Simulation summary

According to r²SCAN with independent particles and G0W0's gap, at 365 nm, NaScP₂Se₆ (space group P-31c) (gap: G0W0, wavelength: 365, thickness: 500) has a refractive index n at 365 nm (below the direct band gap) of 2.97 and a birefringence Δn at 365 nm for a photon energy below the direct gap of 0.538.